| compound | symmetry | theory | magnetization M [μ_B/atom] |
|---|---|---|---|
| Y$_9$Ir$_7$ intermetallic | #148 | r2SCAN | 0.00 |